[r2SCAN meta-GGA] orthorhombic SnGaZnSc (space group Pmmm, no. 47) (remark: metallic, and in good metals electrons carry most of the heat): ratio of bulk modulus to shear modulus = 2.27, compressional wave velocity = 4.30 km s⁻¹, S-wave velocity V_S = 2.27 km s⁻¹, average speed of sound = 2.53 km s⁻¹, characteristic Debye temperature Θ = 284 K, lower limit of lattice thermal conductivity = 0.70 W/(m K)
[r²SCAN+rVV10] Ba2ScAs2 (space group Ibam) (remark: metallic, and in good metals electrons carry most of the heat): ratio of bulk modulus to shear modulus = 2.47, compressional wave velocity = 3.66 km s⁻¹, S-wave velocity V_S = 1.88 km s⁻¹, average speed of sound = 2.10 km s⁻¹, characteristic Debye temperature Θ = 197 K, lower limit of lattice thermal conductivity = 0.41 W/(m K)
[r2SCAN meta-GGA] ScPt2Sn (space group Cmcm) (remark: metallic, and in good metals electrons carry most of the heat): ratio of bulk modulus to shear modulus = 2.98, compressional wave velocity = 4.07 km s⁻¹, S-wave velocity V_S = 1.96 km s⁻¹, average speed of sound = 2.20 km s⁻¹, characteristic Debye temperature Θ = 247 K, lower limit of lattice thermal conductivity = 0.63 W/(m K)
[r2SCAN meta-GGA] hexagonal Ti₄C₂AsTe (space group P6̄m2, no. 187) (remark: metallic, and in good metals electrons carry most of the heat): ratio of bulk modulus to shear modulus = 1.58, compressional wave velocity = 7.03 km s⁻¹, S-wave velocity V_S = 4.11 km s⁻¹, average speed of sound = 4.56 km s⁻¹, characteristic Debye temperature Θ = 561 K, lower limit of lattice thermal conductivity = 1.4 W/(m K)
[r2SCAN meta-GGA] SrMgPtGa2 (space group Imm2) (remark: metallic, and in good metals electrons carry most of the heat): ratio of bulk modulus to shear modulus = 2.52, compressional wave velocity = 3.82 km s⁻¹, S-wave velocity V_S = 1.95 km s⁻¹, average speed of sound = 2.18 km s⁻¹, characteristic Debye temperature Θ = 234 K, lower limit of lattice thermal conductivity = 0.56 W/(m K)
[r2SCAN meta-GGA] orthorhombic Ga₃CuCa₄ (space group Pmm2, no. 25) (remark: metallic, and in good metals electrons carry most of the heat): ratio of bulk modulus to shear modulus = 1.73, compressional wave velocity = 4.35 km s⁻¹, S-wave velocity V_S = 2.48 km s⁻¹, average speed of sound = 2.76 km s⁻¹, characteristic Debye temperature Θ = 279 K, lower limit of lattice thermal conductivity = 0.60 W/(m K)
[r²SCAN+rVV10] guanajuatite (dibismuth triselenide): ratio of bulk modulus to shear modulus = 2.20, compressional wave velocity = 2.54 km s⁻¹, S-wave velocity V_S = 1.35 km s⁻¹, average speed of sound = 1.51 km s⁻¹, characteristic Debye temperature Θ = 147 K, lower limit of lattice thermal conductivity = 0.31 W/(m K); vs expt.: Bi2Se3 (R-3m): Debye temperature 180 K
[r2SCAN meta-GGA] orthorhombic Ag₆LaCa₅ (space group Cmmm, no. 65) (remark: metallic, and in good metals electrons carry most of the heat): ratio of bulk modulus to shear modulus = 2.31, compressional wave velocity = 3.55 km s⁻¹, S-wave velocity V_S = 1.86 km s⁻¹, average speed of sound = 2.08 km s⁻¹, characteristic Debye temperature Θ = 210 K, lower limit of lattice thermal conductivity = 0.47 W/(m K)
[r2SCAN meta-GGA] cubic GaSc₂S₄ (space group Fd3̄m, no. 227) (remark: metallic, and in good metals electrons carry most of the heat): ratio of bulk modulus to shear modulus = 2.10, compressional wave velocity = 6.10 km s⁻¹, S-wave velocity V_S = 3.29 km s⁻¹, average speed of sound = 3.67 km s⁻¹, characteristic Debye temperature Θ = 399 K, lower limit of lattice thermal conductivity = 0.94 W/(m K)
[r2SCAN meta-GGA] PrAlO3 (space group Pm-3m): ratio of bulk modulus to shear modulus = 1.43, compressional wave velocity = 7.91 km s⁻¹, S-wave velocity V_S = 4.76 km s⁻¹, average speed of sound = 5.27 km s⁻¹, characteristic Debye temperature Θ = 712 K, lower limit of lattice thermal conductivity = 2.0 W/(m K)
[r2SCAN meta-GGA] monoclinic Co₄GeAs₃ (space group Pm, no. 6) (remark: metallic, and in good metals electrons carry most of the heat): ratio of bulk modulus to shear modulus = 1.79, compressional wave velocity = 5.92 km s⁻¹, S-wave velocity V_S = 3.35 km s⁻¹, average speed of sound = 3.73 km s⁻¹, characteristic Debye temperature Θ = 472 K, lower limit of lattice thermal conductivity = 1.3 W/(m K)
[r2SCAN meta-GGA] CrFe5Ir6 (space group Immm) (remark: metallic, and in good metals electrons carry most of the heat): ratio of bulk modulus to shear modulus = 2.09, compressional wave velocity = 5.15 km s⁻¹, S-wave velocity V_S = 2.78 km s⁻¹, average speed of sound = 3.11 km s⁻¹, characteristic Debye temperature Θ = 389 K, lower limit of lattice thermal conductivity = 1.1 W/(m K)
[r2SCAN meta-GGA] rhombohedral GaIr₂Y₄ (space group R3̄m, no. 166) (remark: metallic, and in good metals electrons carry most of the heat): ratio of bulk modulus to shear modulus = 3.09, compressional wave velocity = 4.05 km s⁻¹, S-wave velocity V_S = 1.92 km s⁻¹, average speed of sound = 2.17 km s⁻¹, characteristic Debye temperature Θ = 226 K, lower limit of lattice thermal conductivity = 0.54 W/(m K)
[r2SCAN meta-GGA] tetragonal Ga₂SiSe (space group I4̄2d, no. 122): ratio of bulk modulus to shear modulus = 1.68, compressional wave velocity = 5.09 km s⁻¹, S-wave velocity V_S = 2.93 km s⁻¹, average speed of sound = 3.25 km s⁻¹, characteristic Debye temperature Θ = 340 K, lower limit of lattice thermal conductivity = 0.75 W/(m K)
[r²SCAN+rVV10] orthorhombic SmCsGeS₄ (space group P2₁2₁2₁, no. 19): ratio of bulk modulus to shear modulus = 1.89, compressional wave velocity = 3.27 km s⁻¹, S-wave velocity V_S = 1.82 km s⁻¹, average speed of sound = 2.03 km s⁻¹, characteristic Debye temperature Θ = 200 K, lower limit of lattice thermal conductivity = 0.42 W/(m K)
[r2SCAN meta-GGA] rhombohedral Y₅CN₄ (space group R3̄m, no. 166) (remark: metallic, and in good metals electrons carry most of the heat): ratio of bulk modulus to shear modulus = 1.43, compressional wave velocity = 7.37 km s⁻¹, S-wave velocity V_S = 4.43 km s⁻¹, average speed of sound = 4.90 km s⁻¹, characteristic Debye temperature Θ = 591 K, lower limit of lattice thermal conductivity = 1.5 W/(m K)
[r2SCAN meta-GGA] tetragonal Cu₈Sb (space group I4/mmm, no. 139) (remark: metallic, and in good metals electrons carry most of the heat): ratio of bulk modulus to shear modulus = 3.46, compressional wave velocity = 4.62 km s⁻¹, S-wave velocity V_S = 2.11 km s⁻¹, average speed of sound = 2.38 km s⁻¹, characteristic Debye temperature Θ = 304 K, lower limit of lattice thermal conductivity = 0.90 W/(m K)
[r2SCAN meta-GGA] rhombohedral InPd₂Ba (space group R3̄m, no. 166) (remark: metallic, and in good metals electrons carry most of the heat): ratio of bulk modulus to shear modulus = 2.55, compressional wave velocity = 3.29 km s⁻¹, S-wave velocity V_S = 1.67 km s⁻¹, average speed of sound = 1.87 km s⁻¹, characteristic Debye temperature Θ = 188 K, lower limit of lattice thermal conductivity = 0.42 W/(m K)
[r2SCAN meta-GGA] orthorhombic Pd₅SrSi₂ (space group Immm, no. 71) (remark: metallic, and in good metals electrons carry most of the heat): ratio of bulk modulus to shear modulus = 2.39, compressional wave velocity = 4.69 km s⁻¹, S-wave velocity V_S = 2.43 km s⁻¹, average speed of sound = 2.72 km s⁻¹, characteristic Debye temperature Θ = 314 K, lower limit of lattice thermal conductivity = 0.80 W/(m K)
[r2SCAN meta-GGA] hexagonal Pb₃Zr₅ (space group P6₃/mcm, no. 193) (remark: metallic, and in good metals electrons carry most of the heat): ratio of bulk modulus to shear modulus = 2.29, compressional wave velocity = 4.18 km s⁻¹, S-wave velocity V_S = 2.19 km s⁻¹, average speed of sound = 2.45 km s⁻¹, characteristic Debye temperature Θ = 255 K, lower limit of lattice thermal conductivity = 0.58 W/(m K)
[r²SCAN+rVV10] CH3NH3AsO2·H2O (space group P21): ratio of bulk modulus to shear modulus = 2.41, compressional wave velocity = 4.19 km s⁻¹, S-wave velocity V_S = 2.16 km s⁻¹, average speed of sound = 2.42 km s⁻¹, characteristic Debye temperature Θ = 345 K, lower limit of lattice thermal conductivity = 1.1 W/(m K)
[r2SCAN meta-GGA] CaZn12 (space group I4/mmm) (remark: metallic, and in good metals electrons carry most of the heat): ratio of bulk modulus to shear modulus = 1.74, compressional wave velocity = 4.59 km s⁻¹, S-wave velocity V_S = 2.62 km s⁻¹, average speed of sound = 2.91 km s⁻¹, characteristic Debye temperature Θ = 349 K, lower limit of lattice thermal conductivity = 0.89 W/(m K)
[r2SCAN meta-GGA] tetragonal Zn₁₂NbHf₃ (space group P4/mmm, no. 123) (remark: metallic, and in good metals electrons carry most of the heat): ratio of bulk modulus to shear modulus = 2.42, compressional wave velocity = 4.43 km s⁻¹, S-wave velocity V_S = 2.28 km s⁻¹, average speed of sound = 2.56 km s⁻¹, characteristic Debye temperature Θ = 304 K, lower limit of lattice thermal conductivity = 0.80 W/(m K)
[r2SCAN meta-GGA] orthorhombic In₃Zr₃Sc₂ (space group Pmmm, no. 47) (remark: metallic, and in good metals electrons carry most of the heat): ratio of bulk modulus to shear modulus = 2.40, compressional wave velocity = 4.46 km s⁻¹, S-wave velocity V_S = 2.31 km s⁻¹, average speed of sound = 2.58 km s⁻¹, characteristic Debye temperature Θ = 273 K, lower limit of lattice thermal conductivity = 0.64 W/(m K)
[r²SCAN+U] triclinic TiVP₂O₈ (space group P1, no. 1): ratio of bulk modulus to shear modulus = 2.24, compressional wave velocity = 8.32 km s⁻¹, S-wave velocity V_S = 4.40 km s⁻¹, average speed of sound = 4.92 km s⁻¹, characteristic Debye temperature Θ = 635 K, lower limit of lattice thermal conductivity = 1.8 W/(m K)
[r2SCAN meta-GGA] orthorhombic caesium nitrate (space group Pmmn, no. 59): ratio of bulk modulus to shear modulus = 2.01, compressional wave velocity = 3.00 km s⁻¹, S-wave velocity V_S = 1.64 km s⁻¹, average speed of sound = 1.83 km s⁻¹, characteristic Debye temperature Θ = 209 K, lower limit of lattice thermal conductivity = 0.52 W/(m K)
[r2SCAN meta-GGA] tetragonal Pt₃TiCa₂Si₄ (space group P4̄m2, no. 115) (remark: metallic, and in good metals electrons carry most of the heat): ratio of bulk modulus to shear modulus = 2.79, compressional wave velocity = 4.91 km s⁻¹, S-wave velocity V_S = 2.42 km s⁻¹, average speed of sound = 2.72 km s⁻¹, characteristic Debye temperature Θ = 310 K, lower limit of lattice thermal conductivity = 0.80 W/(m K)
[r2SCAN meta-GGA] tetragonal PtRh₂Mn (space group P4/mmm, no. 123) (remark: metallic, and in good metals electrons carry most of the heat): ratio of bulk modulus to shear modulus = 1.95, compressional wave velocity = 5.28 km s⁻¹, S-wave velocity V_S = 2.92 km s⁻¹, average speed of sound = 3.25 km s⁻¹, characteristic Debye temperature Θ = 400 K, lower limit of lattice thermal conductivity = 1.1 W/(m K)
[r2SCAN meta-GGA] HfZrNiSi2 (space group C2/m) (remark: metallic, and in good metals electrons carry most of the heat): ratio of bulk modulus to shear modulus = 1.89, compressional wave velocity = 5.97 km s⁻¹, S-wave velocity V_S = 3.32 km s⁻¹, average speed of sound = 3.70 km s⁻¹, characteristic Debye temperature Θ = 440 K, lower limit of lattice thermal conductivity = 1.1 W/(m K)
[r2SCAN meta-GGA] tetragonal Ga₄Zn₃IrSr₂ (space group P4̄m2, no. 115) (remark: metallic, and in good metals electrons carry most of the heat): ratio of bulk modulus to shear modulus = 2.04, compressional wave velocity = 4.02 km s⁻¹, S-wave velocity V_S = 2.19 km s⁻¹, average speed of sound = 2.44 km s⁻¹, characteristic Debye temperature Θ = 268 K, lower limit of lattice thermal conductivity = 0.64 W/(m K)
[r²SCAN+U] monoclinic NiLaTeO₆ (space group C2, no. 5): ratio of bulk modulus to shear modulus = 2.54, compressional wave velocity = 6.03 km s⁻¹, S-wave velocity V_S = 3.07 km s⁻¹, average speed of sound = 3.44 km s⁻¹, characteristic Debye temperature Θ = 433 K, lower limit of lattice thermal conductivity = 1.2 W/(m K)
[r2SCAN meta-GGA] orthorhombic Cu₂TlO₂ (space group Imma, no. 74): ratio of bulk modulus to shear modulus = 5.30, compressional wave velocity = 3.10 km s⁻¹, S-wave velocity V_S = 1.20 km s⁻¹, average speed of sound = 1.37 km s⁻¹, characteristic Debye temperature Θ = 165 K, lower limit of lattice thermal conductivity = 0.50 W/(m K)